HfZr5N6 (C2/m, No. 12); r²SCAN, for the best-conducting or the mean polarisation; first plasmon energy Ep (best-conducting or mean polarisation): 3.30 eV
AgZn(SeO4)2 (C2/m, No. 12); HSE06; theoretical smallest direct gap: 1.96 eV; bandgap calculated with spin–orbit coupling (SOC): 1.82 eV
Cr3MnGa2 (P4mm, No. 99), spin polarization neglected; r2SCAN; V/N: 12 A^3/atom
GaAl7N8 (Cm); HSE06; theoretical electronic band gap: 5.2 eV
Cd4ZnS5 (R3m, No. 160); r2SCAN; theoretical electronic band gap: 1.6 eV
AgHgCdAlS4 (I-4, No. 82); r²SCAN+rVV10; crystal density: 5.18 g cm⁻³; energy above the lowest-energy combination of other phases: 14 meV/atom; cohesive energy (E_coh): 3.35 eV/atom
Ni4CoO8 (C2/m, No. 12); HSE06; theoretical smallest direct gap: 1.87 eV; crystal density: 5.38 g cm⁻³; energy above the lowest-energy combination of other phases: 175 meV/atom
Tl5NdS4 (C2/m, No. 12), (20-1) surface; r2SCAN; surface energy σ: 0.1 J/m^2
Cu2MgSiSe2S2 (C2, No. 5); Boltzmann equation in r²SCAN; isotropic average of the lattice thermal conductivity tensor at 300 K (Boltzmann transport, r2SCAN meta-GGA): 4.50 W m-1 K-1; r2SCAN BTE phonon thermal conductivity κph in the direction of poorest heat conduction at 300 K: 4.06 W m-1 K-1; κL,max/κL,min at 300 K (r2SCAN, BTE): 1.21; mean phonon Γ/ω at 300 K (r2SCAN BTE): 2.85 %; coherence fraction κC/(κP + κC) at 300 K from r2SCAN BTE calculations: 2.45 %
Ca3Cu4Zn4 (I-43m, No. 217); r2SCAN; crystal density: 5.07 g cm⁻³; energy above the lowest-energy combination of other phases: 26 meV/atom; cohesive energy (E_coh): 2.72 eV/atom; density of states at the Fermi level: 0.37 per eV per atom
AgGa2AsSe2 (I-4m2); HSE06; theoretical smallest direct gap: 0.92 eV
BeSiP2 (I-42d, No. 122); DD-r²SCANH; theoretical electronic band gap: 2.0 eV